Calculated properties

## GaAl$_{4}$As$_{5}$(100) surface (Imm2, orthorhombic), 8.1 Å film
RPBE results
electron affinity χ: 3.8 eV

## CsInI2 (P-3m1), (10-10) surface, 9.0 Å film
HSE06@PBE results
electron affinity χ: 2.4 eV

## Ta$_{2}$O$_{5}$(010) surface (Pmmn, orthorhombic), 19.7 Å film
r2SCAN meta-GGA results
electron affinity χ: 4.4 eV
experiment: Ta2O5 (phase not stated): electron affinity 3.3 eV

## Bi4O4Cl3Br (Amm2), sheet, 2 layers
HSE06 hybrid DFT results
electron affinity χ: 4.6 eV

## AlAs₂AuLi₂(11-20) slab (R3m, no. 160), 8.5 Å film
revPBE+D3(BJ) results
electron affinity χ: 3.3 eV

## ZrTiS$_{4}$(010) surface (P2$_{1}$/m, monoclinic), 3.7 Å film
r2SCAN meta-GGA results
electron affinity χ: 4.9 eV

## SnSi$_{3}$(110) surface (C2/m, monoclinic), 11.6 Å film, hydrogen-capped
DFT (PBEsol) results
electron affinity χ: 3.7 eV

## In2Al3P5 (Imm2), (100) surface, 8.0 Å film
DFT (PBEsol) results
electron affinity χ: 4.2 eV

## GeSb$_{2}$Se$_{2}$Te$_{2}$, neutral Te vacancy (3-fold site) in a sheet, 28-atom cell
HSE06@PBE results
remark: doubtful
electron affinity χ: 4.0 eV

## BiSbSeTe$_{2}$ (R3m, rhombohedral), two-dimensional crystal, 2 layers
PBE+D3(BJ) results
remark: doubtful
electron affinity χ: 4.5 eV

## SbAs (R3m), (11-20) surface, 6.1 Å film
DFT (PBEsol) results
electron affinity χ: 4.5 eV

## La$_{2}$YLuO$_{6}$(11$\bar{2}$0) surface (P3m1, trigonal), 5.6 Å film
DFT (PBEsol) results
electron affinity χ: 1.4 eV